r2SCAN+rVV10 gives the reaction MoO2Br* + H2 → MoHO2* + HBr on AlN(0001), with NH2 on three in four of the top Al atoms and NH3 on the rest, carrying the product of N-H* + MoO2Br2 → N-MoO2Br* + HBr (1.00 nm² cell) (remark: the polar slab has an unscreened field; the precursor's own reaction is doubtful) a length of the new Mo-H bond in the product of 1.75 Å.